DFT results

Calculations on a Zn atom (bonded to 4 O; 2.87 Å from the defect) at interstitial H (charge -1; as H on metal; nearest metals Ga at 1.7 Å, Zn at 1.7 Å, Ga at 2.6 Å, Zn at 2.9 Å and Zn at 3.3 Å) in amorphous Ga-Zn mixed oxide with a molar Ga-to-Zn ratio of 1:2 with DFT-r2SCAN (remark: such values missed their lab check; a learned potential made the glass; usually not the lowest form at this charge) yield a ⁶⁷Zn quadrupolar coupling constant C_Q of -13.0 MHz and an EFG asymmetry parameter η of 0.48.

Calculations on a Zn atom (bonded to 4 O; 3.78 Å from the defect) at an O vacancy holding one H (charge -1; as H on metal; the missing O was bonded to 3 In and 2 Zn; nearest metals In at 1.8 Å, Zn at 2.1 Å, In at 2.3 Å, In at 2.8 Å and Zn at 2.9 Å) in amorphous In-Zn mixed oxide with a molar In-to-Zn ratio of 1:2 with HSE06 on r2SCAN geometries (remark: such values missed their lab check; a learned potential made the glass; it may ionize in a larger cell; metals trap two of the electrons, and in HSE06 such forms are almost never as stable as charge +1) yield a ⁶⁷Zn quadrupolar coupling constant C_Q of 36.4 MHz.

Calculations on a Zn atom (bonded to 4 O; 2.50 Å from the defect) at an O vacancy holding two H (charge +2; as one H on metal and a hydroxyl; the missing O was bonded to 2 In and 2 Zn; nearest metals Zn at 1.8 Å, In at 2.4 Å, In at 2.4 Å, Zn at 2.8 Å and Zn at 3.6 Å) in amorphous In-Zn mixed oxide with a molar In-to-Zn ratio of 1:5 with DFT-r2SCAN (remark: such values missed their lab check; a learned potential made the glass; the sign means little, as η is near 1) yield a ⁶⁷Zn quadrupolar coupling constant C_Q of -20.1 MHz and an EFG asymmetry parameter η of 0.94.

Calculations on a Zn atom (bonded to 4 O; 2.70 Å from the defect) at interstitial H (charge +1; as a hydroxyl; nearest metals Zn at 2.2 Å, Zn at 2.5 Å, Ga at 2.7 Å, Zn at 2.7 Å and Ga at 2.8 Å) in amorphous Ga-Zn mixed oxide with a molar Ga-to-Zn ratio of 1:1 with LAK on r2SCAN geometries (remark: such values missed their lab check; a learned potential made the glass; includes a lasting rearrangement of the glass) yield a ⁶⁷Zn quadrupolar coupling constant C_Q of -16.5 MHz.

Calculations on a Zn atom (bonded to 4 O; 3.98 Å from the defect) (the lower in coupling of 2 such) at an O vacancy holding one H (charge -1; as H on metal; the missing O was bonded to 1 Ga and 2 Zn; nearest metals Zn at 1.2 Å, Zn at 1.8 Å, Ga at 1.9 Å, Zn at 3.3 Å and Ga at 3.8 Å) in amorphous InGaZnO4 of low density (5.53 g/cm³) with HSE06 on r2SCAN geometries (remark: such values missed their lab check; a learned potential made the glass; it may ionize in a larger cell; metals trap two of the electrons, and in HSE06 such forms are almost never as stable as charge +1) yield a ⁶⁷Zn quadrupolar coupling constant C_Q of -22.3 MHz.

Calculations on a Zn atom (bonded to 4 O; 3.84 Å from the defect) at an O vacancy (charge 0; the missing O was bonded to 1 In and 3 Zn; nearest metals In at 1.7 Å, Zn at 1.8 Å, Zn at 2.1 Å, Zn at 2.5 Å and In at 3.3 Å) in amorphous In-Zn mixed oxide with a molar In-to-Zn ratio of 1:3 with LAK on r2SCAN geometries (remark: such values missed their lab check; a learned potential made the glass; it may ionize in a larger cell) yield a ⁶⁷Zn quadrupolar coupling constant C_Q of 11.8 MHz.

With LAK on r2SCAN geometries, we obtain for a Zn atom (bonded to 3 O; to 4 O without the defect; 3.85 Å from the defect) at an O vacancy (charge +2; the missing O was bonded to 2 In and 2 Zn; nearest metals Zn at 2.3 Å, In at 2.4 Å, In at 2.4 Å, Zn at 2.7 Å and In at 3.8 Å) in amorphous In-Zn mixed oxide with a molar In-to-Zn ratio of 5:1 (remark: such values missed their lab check; a learned potential made the glass) a ⁶⁷Zn quadrupolar coupling constant C_Q of 57.2 MHz.

With DFT-r2SCAN, we obtain for a Zn atom (with a share of the trapped electrons; neighbours O at 1.91, 2.00 and 2.12 Å; nearest metal Zn at 2.48 Å; 3.45 Å from the defect) at interstitial H (charge -1; as a hydroxyl; nearest metals Zn at 2.4 Å, Ga at 2.4 Å, Zn at 2.5 Å, Zn at 2.6 Å and Ga at 2.6 Å) in a-In–Ga–Zn–O with cation ratio In:Ga:Zn = 1:3:6 (remark: such values missed their lab check; a learned potential made the glass; metals trap two of the electrons, and in HSE06 such forms are almost never as stable as charge +1; includes a lasting rearrangement of the glass; the sign means little, as η is near 1) a ⁶⁷Zn quadrupolar coupling constant C_Q of 19.2 MHz and an EFG asymmetry parameter η of 0.91.